Calculated properties

According to EAM (force field), Pt₁₀NiPd (Cm, monoclinic) (remark: doubtful: the reference from which the result counts may be unsound) has a ΔE_mix vs. Amm2 Pt₅Ni and Amm2 Pt₅Pd of -21.58 meV per atom.